Relaxed structures from a DFT study of a free-standing 1.26 nm diameter [111] nanowire of ScAl (Pm-3m); 38 atoms per repeat

They can include metastable forms, forms that only their symmetry keeps from distorting, and reference structures, such as a clean host or a free molecule. Many lattices were held, and may come from another functional.

A wire (19 Al and 19 Sc atoms), relaxed in PBEsol:
38
Lattice="5.843 0 0 0 22 0 0 -11 19.0526" pbc="T F F"
Sc 3.623 5.404 4.561
Al 0.702 5.628 4.778
Sc 0.665 2.856 4.878
Al 2.27 7.841 4.91
Sc 5.172 8.205 4.912
Al 3.567 2.672 5.192
Al 2.096 4.271 6.912
Al 5.133 1.45 7.04
Sc 2.217 9.754 6.96
Sc 2.211 1.149 7.125
Sc 4.948 4.388 7.128
Al 3.743 7.153 7.156
Al 5.138 9.678 7.262
Sc 0.892 7.022 7.365
Al 3.571 10.67 9.245
Al 3.736 2.62 9.28
Sc 0.885 2.865 9.289
Sc 5.164 0.151 9.491
Sc 2.92 5.5 9.527
Al 5.841 5.5 9.528
Sc 0.668 10.85 9.561
Al 2.262 0.33 9.807
Sc 4.95 8.135 9.763
Al 2.098 8.381 9.771
Sc 4.945 3.977 11.687
Al 0.696 1.322 11.79
Al 2.094 3.846 11.896
Sc 0.894 6.612 11.925
Sc 3.625 9.85 11.927
Al 0.704 9.55 12.012
Sc 3.616 1.245 12.093
Al 3.746 6.728 12.143
Al 2.273 8.329 13.862
Sc 0.667 2.795 14.141
Al 3.569 3.159 14.144
Sc 5.176 8.145 14.176
Al 5.14 5.372 14.274
Sc 2.22 5.597 14.493

A wire (19 Al and 19 Sc atoms), relaxed in PBEsol:
38
Lattice="5.843 0 0 0 22 0 0 -11 19.0526" pbc="T F F"
Sc 2.922 5.5 4.624
Al 0 5.5 4.699
Sc 0.937 2.814 4.875
Sc 4.906 8.186 4.875
Al 3.836 2.882 4.991
Al 2.007 8.118 4.991
Al 0 1.319 7.113
Sc 2.921 1.254 7.075
Al 2.063 4.104 7.108
Al 3.78 6.896 7.108
Al 0 9.681 7.113
Sc 2.922 9.746 7.075
Sc 4.923 4.181 7.242
Sc 0.92 6.819 7.242
Sc 4.906 0.129 9.526
Al 2.007 0.263 9.526
Al 3.78 2.708 9.526
Sc 0.92 2.862 9.526
Al 0 5.5 9.526
Sc 2.922 5.5 9.526
Sc 4.923 8.138 9.526
Al 2.063 8.292 9.526
Al 3.836 10.737 9.526
Sc 0.937 10.871 9.526
Sc 4.922 4.181 11.811
Sc 0.921 6.819 11.811
Al 0 1.319 11.94
Al 2.063 4.104 11.944
Al 3.78 6.896 11.944
Al 0 9.681 11.94
Sc 2.922 1.254 11.978
Sc 2.921 9.746 11.978
Al 3.836 2.882 14.061
Al 2.007 8.118 14.061
Sc 0.937 2.814 14.178
Sc 4.906 8.186 14.178
Al 0 5.5 14.354
Sc 2.922 5.5 14.429

A wire (19 Al and 19 Sc atoms), relaxed in r2SCAN:
38
Lattice="5.843 0 0 0 22 0 0 -11 19.0526" pbc="T F F"
Sc 3.634 5.383 4.508
Al 0.714 5.639 4.736
Sc 0.659 2.85 4.818
Al 2.278 7.84 4.871
Sc 5.177 8.253 4.878
Al 3.559 2.638 5.173
Al 2.096 4.261 6.873
Sc 2.205 9.789 6.915
Al 5.121 1.42 7.01
Sc 2.201 1.096 7.118
Sc 4.945 4.378 7.113
Al 3.743 7.182 7.127
Sc 0.894 7.03 7.349
Al 5.125 9.72 7.251
Al 3.563 10.702 9.225
Al 3.738 2.582 9.27
Sc 0.888 2.847 9.291
Sc 5.171 0.097 9.466
Sc 2.919 5.501 9.526
Al 5.841 5.5 9.527
Sc 0.663 10.903 9.587
Al 2.273 0.298 9.827
Sc 4.948 8.152 9.761
Al 2.099 8.42 9.782
Sc 4.944 3.971 11.705
Al 0.711 1.28 11.8
Al 2.095 3.819 11.924
Sc 0.894 6.623 11.939
Sc 3.637 9.907 11.936
Al 0.717 9.58 12.044
Sc 3.63 1.212 12.135
Al 3.743 6.74 12.181
Al 2.28 8.362 13.88
Sc 0.662 2.746 14.174
Al 3.561 3.16 14.181
Sc 5.179 8.148 14.235
Al 5.125 5.359 14.317
Sc 2.206 5.616 14.545

A wire (19 Al and 19 Sc atoms, net moment 3.5 μB), relaxed in r2SCAN:
38
Lattice="5.843 0 0 0 22 0 0 -11 19.0526" pbc="T F F"
Sc 3.637 5.381 4.509
Al 0.714 5.644 4.738
Sc 0.66 2.846 4.817
Al 2.275 7.842 4.872
Sc 5.177 8.252 4.874
Al 3.561 2.64 5.171
Al 2.096 4.262 6.872
Sc 2.201 9.788 6.914
Al 5.121 1.424 7.007
Sc 2.198 1.095 7.12
Sc 4.948 4.371 7.113
Al 3.742 7.183 7.128
Sc 0.89 7.025 7.343
Al 5.125 9.72 7.257
Al 3.565 10.703 9.227
Al 3.738 2.582 9.269
Sc 0.886 2.844 9.298
Sc 5.171 0.094 9.469
Sc 2.919 5.501 9.526
Al 5.84 5.5 9.527
Sc 0.663 10.905 9.584
Al 2.271 0.297 9.825
Sc 4.951 8.154 9.755
Al 2.099 8.419 9.783
Sc 4.947 3.975 11.711
Al 0.711 1.28 11.795
Al 2.095 3.818 11.924
Sc 0.891 6.629 11.939
Sc 3.641 9.907 11.934
Al 0.717 9.576 12.046
Sc 3.635 1.214 12.136
Al 3.743 6.738 12.181
Al 2.277 8.36 13.882
Sc 0.662 2.747 14.178
Al 3.563 3.157 14.18
Sc 5.178 8.152 14.236
Al 5.125 5.355 14.315
Sc 2.201 5.618 14.544
